Calculated properties

[r2SCAN+rVV10] a 2-atom Pd cluster on bare NiSi(010), in the setting Pnma, whose b is the shortest axis, lowest form found, including any reaction with the surface (remark: may include a change of the surface itself; it reacts with the surface, and a lower structure may well be missing; the thin slab distorts; the surface is metastable, as it has a lower form): d_min(Pd-Pd) in the cluster = 2.97 Å, d_min to surface Si = 2.34 Å, cluster charge by Bader (QTAIM) partitioning = -1.06 e, net spin magnetization of the cluster by Hirshfeld partitioning = 0.0 μ_B, cluster/support interaction energy with the isolated cluster kept at its adsorbed geometry (positive for attraction) = 9.77 eV
[r2SCAN+rVV10] a 5-atom Pd cluster on bare α-Al2O3(0001), lowest flat-lying form (remark: the flat form isn't level): d_min(Pd-Pd) in the cluster = 2.51 Å, d_min to surface O = 2.17 Å, cluster charge by Bader (QTAIM) partitioning = -0.29 e, net spin magnetization of the cluster by Hirshfeld partitioning = 1.8 μ_B, cluster/support interaction energy with the isolated cluster kept at its adsorbed geometry (positive for attraction) = 5.29 eV
[r2SCAN+rVV10] a 4-atom Pd cluster on W(110), lowest heaped or upright form: d_min(Pd-Pd) in the cluster = 2.60 Å, d_min to surface W = 2.54 Å, cluster charge by Bader (QTAIM) partitioning = -1.58 e, net spin magnetization of the cluster by Hirshfeld partitioning = 0.0 μ_B, cluster/support interaction energy with the isolated cluster kept at its adsorbed geometry (positive for attraction) = 11.50 eV
[r2SCAN+rVV10] supported Pd_2 cluster on bare GaN(10-10), lowest flat-lying form: d_min(Pd-Pd) in the cluster = 2.79 Å, d_min to surface N = 2.11 Å, cluster charge by Bader (QTAIM) partitioning = -0.03 e, net spin magnetization of the cluster by Hirshfeld partitioning = 0.0 μ_B, cluster/support interaction energy with the isolated cluster kept at its adsorbed geometry (positive for attraction) = 5.06 eV
[r2SCAN+rVV10] 6-atom Pd cluster on TiN(111) terminated by a complete NH layer at the positions of the next N layer, lowest flat-lying form (remark: an idealized termination; the flat form isn't level): d_min(Pd-Pd) in the cluster = 2.56 Å, d_min to surface H = 2.06 Å, cluster charge by Bader (QTAIM) partitioning = 0.01 e, net spin magnetization of the cluster by Hirshfeld partitioning = 1.2 μ_B, cluster/support interaction energy with the isolated cluster kept at its adsorbed geometry (positive for attraction) = 3.83 eV
[r2SCAN+rVV10] Pd6 cluster on Ru(0001), lowest flat-lying form: d_min(Pd-Pd) in the cluster = 2.73 Å, d_min to surface Ru = 2.61 Å, cluster charge by Bader (QTAIM) partitioning = -0.90 e, net spin magnetization of the cluster by Hirshfeld partitioning = 0.0 μ_B, cluster/support interaction energy with the isolated cluster kept at its adsorbed geometry (positive for attraction) = 17.08 eV
[r2SCAN+rVV10] Pd_2 cluster on α-cristobalite SiO2(101) with 4.9 single silanols per nm², lowest flat-lying form: d_min(Pd-Pd) in the cluster = 2.54 Å, d_min to surface H = 1.85 Å, cluster charge by Bader (QTAIM) partitioning = 0.01 e, net spin magnetization of the cluster by Hirshfeld partitioning = 0.0 μ_B, cluster/support interaction energy with the isolated cluster kept at its adsorbed geometry (positive for attraction) = 1.91 eV
[DFT-PBEsol] a 4-atom Pd cluster on bare β-Mo2N(001), lowest heaped or upright form: d_min(Pd-Pd) in the cluster = 2.57 Å, d_min to surface N = 2.09 Å, cluster charge by Bader (QTAIM) partitioning = -0.85 e, net spin magnetization of the cluster by Hirshfeld partitioning = 0.0 μ_B, cluster/support interaction energy with the isolated cluster kept at its adsorbed geometry (positive for attraction) = 8.09 eV
[r2SCAN+rVV10] Pd_3 cluster on an h-BN monolayer, lowest flat-lying form: d_min(Pd-Pd) in the cluster = 2.55 Å, d_min to surface B = 2.27 Å, cluster charge by Bader (QTAIM) partitioning = 0.07 e, net spin magnetization of the cluster by Hirshfeld partitioning = 1.8 μ_B, cluster/support interaction energy with the isolated cluster kept at its adsorbed geometry (positive for attraction) = 1.28 eV
[r2SCAN+rVV10] Pd_6 on fully CH3-terminated Si(111) (one CH3 on each top Si atom), lowest heaped or upright form (remark: may include a change of the surface itself; an atom lies within the surface): d_min(Pd-Pd) in the cluster = 2.51 Å, d_min to surface H = 1.90 Å, net spin magnetization of the cluster by Hirshfeld partitioning = 2.0 μ_B, cluster/support interaction energy with the isolated cluster kept at its adsorbed geometry (positive for attraction) = 3.83 eV